DFT results

## Gd₄Co₂In₅ (space group P2/m, no. 10)
PBE+U results
formation energy: -0.35 eV per atom

## ScGa₂AlO₆ (space group R3, no. 146)
MS2 results
remark: doubtful: it includes the strain energy of another functional's geometry
formation energy: -2.59 eV per atom

## Cd6S3Se2Te (space group Cm)
r2SCAN results
remark: doubtful: it includes the strain energy of another functional's geometry
formation energy: -0.70 eV per atom

## TaZr₂NbSi₄ (space group Pmmm, no. 47)
PET-MAD-S 1.6 (machine-learned potential) results
formation energy: -0.36 eV per atom

## PbHgSe₂ (space group P3m1, no. 156)
PBE results
formation energy: -0.28 eV per atom

## Al5PAsSb3 (space group R3m)
PBE+D3(BJ) results
formation energy: -0.19 eV per atom

## Sc2InAlO6 (space group R3)
SevenNet-l3i5 (machine-learned potential) results
formation energy: -2.86 eV per atom

## GaAlN₂ (space group R3m, no. 160)
PBEsol results
remark: doubtful: it includes the strain energy of another functional's geometry
formation energy: -0.95 eV per atom

## BaSnHf2O6 (space group Pmm2)
rSCAN results
remark: doubtful: it includes the strain energy of another functional's geometry
formation energy: -3.15 eV per atom

## NaCuNb₂O₆ (space group R3, no. 146)
LDA results
formation energy: -2.64 eV per atom

## Ta2TiSi6 (space group C222)
PBE results
formation energy: -0.52 eV per atom

## Gd₃Cu₈Al (space group P6₃/mmc, no. 194)
PBE+U results
formation energy: -0.20 eV per atom